DFT results

Q: What does r2SCAN+rVV10 give for a neutral missing gallium atom in ordered Ga0.25Al0.75Sb (space group Pm, #6) (32-atom cell, from the pure elements)?
A: The formation enthalpy is 2.82 eV.

Q: What does HSE06 give for a neutral missing sodium atom (site 1 of 2) in Na2NiVF7 (space group Imma, #74) (44-atom cell, from the pure elements) (remark: not the ground state; doubtful: it includes the strain energy of another functional's geometry)?
A: The formation enthalpy is 4.38 eV.

Task: estimate the HSE06 result for a neutral Zr-on-Hf antisite in Hf2Zr5NbN8 (space group P2/m) (32-atom cell, from the pure elements) (remark: doubtful: it includes the strain energy of another functional's geometry).
Answer: formation enthalpy -0.16 eV

Q: What does HSE06 give for a neutral missing nickel atom (site 3 of 4) in Ca3Ni8In (space group R3m, #160) (36-atom cell, from the pure elements) (remark: doubtful: it includes the strain energy of another functional's geometry)?
A: The formation enthalpy is 1.22 eV.

Task: estimate the r²SCAN result for a neutral native oxygen interstitial in CsRbK2OI2 (space group I4mm, #107) (35-atom cell, from the pure elements).
Answer: formation enthalpy -1.00 eV

Q: What does GGA-PBEsol give for neutral silver on the tantalum site in Ta2AgAl3 (space group P63/mmc, #194) (36-atom cell, from the pure elements)?
A: The formation enthalpy is 1.87 eV.

Q: What does SevenNet-0 (machine-learned potential) give for the neutral oxygen interstitial in ordered Sn0.1Ge0.9 (space group Imm2, #44) (30-atom cell, Ge-rich)?
A: The formation enthalpy is -1.60 eV.

Q: What does PET-OMat-S (machine-learned potential) give for a neutral missing boron atom in ScMnFeB2 (space group I-4m2, #119) (25-atom cell, from the pure elements)?
A: The formation enthalpy is 2.38 eV.